Calculated properties

gas-phase reaction SiH3N(CH3)2 → SiHN(CH3)2 + H2 / ωB97M-V//PBE0-D3(BJ) (remark: not checked against measurements) / 298 K enthalpy of reaction 145.5 kJ mol⁻¹
gas-phase reaction Mo(CO)5 + Si(NH2)4 → MoH(NHSi(NH2)3)(CO)5, second reactant: a molecular model of an amino group; surface modeled: silicon nitride / PW6B95-D3(BJ)//ωB97X-D3(BJ) (remark: not checked against measurements; the pair has a much lower bound form, so the molecule may stay on the site instead; the product's new H bridges the metal and a ligand's carbon) / H(products) − H(reactants) at 298 K 69.1 kJ mol⁻¹
gas-phase reaction AsH2Ph → AsH + C6H6 / PBE0-D3(BJ) (remark: not checked against measurements) / molar enthalpy of reaction, Δ_rH_m, at 298 K 127.1 kJ mol⁻¹ / reaction entropy at 298 K and 1 bar 124 J/(mol K)
gas-phase reaction MoO3 → MoO2 + O / r2SCAN+rVV10//PBE0-D3(BJ) (remark: not checked against measurements) / 298 K enthalpy of reaction 596.4 kJ mol⁻¹
MoBr4 + AlH(CH3)2 → MoHBr3 + Al(CH3)2Br (gas-phase ligand exchange) / ωB97M-V//ωB97X-D3(BJ) (remark: not checked against measurements) / H(products) − H(reactants) at 298 K -61.4 kJ mol⁻¹ / Gibbs free energy of reaction at 100 °C and 1 bar -68.9 kJ mol⁻¹ / Gibbs free energy of reaction at 200 °C and 1 bar -71.5 kJ mol⁻¹ / Gibbs free energy of reaction at 300 °C and 1 bar -74.3 kJ mol⁻¹ / Gibbs free energy of reaction at 400 °C and 1 bar -77.1 kJ mol⁻¹
gas-phase reaction GaH2(OtBu) → GaH2(OH) + Me2C=CH2 / ωB97M(2)//PBE0-D3(BJ) (remark: not checked against measurements) / molar enthalpy of reaction, Δ_rH_m, at 298 K 60.2 kJ mol⁻¹
protonolysis reaction MoF6 + (CH3)2NNH2 → Mo(CH3N(CH3)NH)F5 + HF in the gas phase / PW6B95-D3(BJ)//ωB97X-D3(BJ) (remark: the same calculation in ωB97M-V missed its lab check on transition metals' reaction enthalpies) / H(products) − H(reactants) at 298 K -62.1 kJ mol⁻¹
gas-phase reaction SiH3OCH(CH2N(CH3)2)(CH3) → CH3N(CH3)CH2C(CH3)O + SiH4 / rev-vdW-DF2//PBE0-D3(BJ) (remark: not checked against measurements) / 298 K enthalpy of reaction 133.2 kJ mol⁻¹
gas-phase protolysis Ir(EtCp)(chd) + CH3OH → Ir(CH3O)(chd) + EtCpH, EtCpH: 1-ethylcyclopentadiene, chd: 1,3-cyclohexadiene / ωB97M-V//ωB97X-D3(BJ) (remark: this method missed its lab check on transition metals' reaction enthalpies) / H(products) − H(reactants) at 298 K 182.6 kJ mol⁻¹ / Gibbs free energy of reaction at 100 °C and 1 bar 170.2 kJ mol⁻¹ / Gibbs free energy of reaction at 200 °C and 1 bar 167.3 kJ mol⁻¹ / Gibbs free energy of reaction at 300 °C and 1 bar 164.6 kJ mol⁻¹ / Gibbs free energy of reaction at 400 °C and 1 bar 162.0 kJ mol⁻¹
gas-phase reaction CHCCHCHCHO → CHCHCCH + HCO / PBE0-D3(BJ) (remark: not checked against measurements) / 298 K enthalpy of reaction 414.4 kJ mol⁻¹ / reaction entropy at 298 K and 1 bar 183 J/(mol K)
gas-phase reaction Zr(vinyl)(NMe2)3 → ZrH(NMe2)3 + C2H2 / CCSD(T)//PBE0-D3(BJ) (remark: not checked against measurements) / molar enthalpy of reaction, Δ_rH_m, at 298 K 173.9 kJ mol⁻¹
the gas-phase reaction AlH2(MeCp) → AlH + cyclo[C(CH3)CHCH2CHCH] / r2SCAN-D4//PBE0-D3(BJ) (remark: not checked against measurements) / 298 K enthalpy of reaction 230.2 kJ mol⁻¹